Formula, Space group, System, Functional, Remark, Formation energy E_f [eV]
rutile-type ZrO2, P42/mnm, "neutral O self-interstitial, 24-atom supercell, Zr-rich conditions", LDA, doubtful: it includes the strain energy of another functional's geometry, 6.13
pyrite-type NiAs2, Pa-3, "neutral Ni vacancy, 24-atom supercell, As-rich conditions", PET-MAD-S 1.6 (machine-learned potential), -, 2.38
In3P2As, Pmm2, "neutral In vacancy (site 1 of 4), 24-site supercell, all Δμ = 0 relative to the elemental phases", r2SCAN, -, 4.49
TiVZn6, P4/mmm, "neutral vanadium-on-Zn antisite (next to 4 Ti and 8 Zn), 32-site supercell, all Δμ = 0 relative to the elemental phases", r2SCAN, doubtful: it includes the strain energy of another functional's geometry, -0.07
InGa5As2Sb4, P3m1, "neutral As vacancy (next to 1 Ga and 3 In), 36-atom cell, from the pure elements", PBEsol, doubtful, 2.03
ordered Zr0.5Ti0.5N, R-3m, "neutral N self-interstitial, 28-site supercell, all Δμ = 0 relative to the elemental phases", PET-OMat-S (machine-learned potential), -, 3.58
A15 Nb3Sn, Pm-3n, "neutral Sn vacancy, 32-atom cell, Sn-rich", PBE, -, 4.34
GeSe2, -, "neutral Se vacancy in a sheet, 36-atom supercell, Ge-rich conditions", PBE, -, -0.43
PbCdSSe, R3m, "neutral O interstitial, 28-atom cell, from the pure elements", optB88-vdW, doubtful: it includes the strain energy of another functional's geometry, -0.82
GeSi3C3Sn, P3m1, "neutral Si vacancy (next to 4 C), 32-site supercell, all Δμ = 0 relative to the elemental phases", PBE+D3(BJ), doubtful: it includes the strain energy of another functional's geometry, 4.11
FeSi-type RuSi, P213, "neutral Ru-on-Si antisite, 32-atom supercell, Si-rich conditions", AM05, doubtful: it includes the strain energy of another functional's geometry, 4.58
ZrMoS4, Pmma, "neutral Zr vacancy, 24-site supercell, all Δμ = 0 relative to the elemental phases", MACE-MPA-0 (machine-learned potential), doubtful: it includes the strain energy of another functional's geometry, 5.84
BiSbAs2O10, P-1, "neutral O vacancy (site 2 of 5), 28-site supercell, all Δμ = 0 relative to the elemental phases", PBEsol, -, 1.52
Cd2TeSe, P-4m2, "neutral Se vacancy, 32-atom cell, from the pure elements", PBE, -, 2.55
ordered Sn0.375Ge0.625, R3m, "neutral Sn vacancy (site 1 of 3), 32-atom supercell, Ge-rich conditions", PET-MAD-S 1.6 (machine-learned potential), -, 2.87
ordered Cd0.25Hg0.5Zn0.25S, Amm2, "neutral Li interstitial, 32-site supercell, all Δμ = 0 relative to the elemental phases", PET-OMAD-S (machine-learned potential), -, -1.19
Ag, -, "neutral H interstitial, 27-site supercell, all Δμ = 0 relative to the elemental phases", PBE, -, 0.55
Si2GeO6, C2, "neutral O vacancy (site 3 of 3), 54-site supercell, all Δμ = 0 relative to the elemental phases", MACE-MPA-0 (machine-learned potential), -, 5.70
ordered In0.25Al0.75N, Pm, "neutral N vacancy (site 3 of 4), 32-site supercell, all Δμ = 0 relative to the elemental phases", PET-OMat-S (machine-learned potential), -, 3.23
Ga5AlAs6, P3m1, "neutral F interstitial, 36-atom cell, from the pure elements", PBE, doubtful, -2.43
Ga3Al3As5Sb, P3m1, "neutral Al vacancy (site 2 of 3), 36-atom cell, from the pure elements", PET-OMat-S (machine-learned potential), -, 3.45
TaNbO5, Pmc21, "neutral O vacancy (next to 1 Nb and 1 Ta), 28-site supercell, all Δμ = 0 relative to the elemental phases", PBE, -, 5.59
2H-MoS2, -, "neutral Mo vacancy, 24-atom supercell, S-rich conditions", PBE, doubtful: it includes the strain energy of another functional's geometry, 3.93
SnSi3, P-3m1, "neutral Si-on-Sn antisite, 32-atom cell, Sn-rich", r2SCAN, doubtful: it includes the strain energy of another functional's geometry, -0.74
Al6PAs3Sb2, Pmm2, "neutral Sb vacancy (site 1 of 2), 24-site supercell, all Δμ = 0 relative to the elemental phases", PBEsol, doubtful: it includes the strain energy of another functional's geometry, 2.72
NbSi5C6, P3m1, "neutral Si vacancy (site 5 of 5), 48-site supercell, all Δμ = 0 relative to the elemental phases", SevenNet-0 (machine-learned potential), -, 7.21
BAlP2, R3m, "neutral Al vacancy, 28-site supercell, all Δμ = 0 relative to the elemental phases", PW91, doubtful: it includes the strain energy of another functional's geometry, 1.99
Ga2AlP2As, P3m1, "neutral As vacancy, 24-site supercell, all Δμ = 0 relative to the elemental phases", PBE+D3(BJ), -, 3.00
CaBe2Ge2, P4/nmm, "neutral Be vacancy (4-fold site), 30-site supercell, all Δμ = 0 relative to the elemental phases", PBEsol, -, 0.90
Ga2AlP3, I-4m2, "neutral O interstitial, 30-site supercell, all Δμ = 0 relative to the elemental phases", PBEsol, -, -1.94
NaCuSe, Cmme, "neutral Se vacancy, under +0.8% of biaxial strain in the (110) plane, 24-atom cell, from the pure elements", LDA, doubtful: it includes the strain energy of another functional's geometry, 2.14
ordered Mg0.5Zn0.5Ag3, P4/mmm, "neutral Zn-on-Mg antisite, 32-site supercell, all Δμ = 0 relative to the elemental phases", MACE-MPA-0 (machine-learned potential), -, 0.54